Computed values

crystal & symmetry & theory & calculated band gap [eV] \\
\hline
UIn$_{2}$TlTe$_{4}$ & P2/m, no. 10 & r2SCAN+rVV10 & 0.0 \\
MnRh3H4 & Pm-3m & HSE06 & 0.0 \\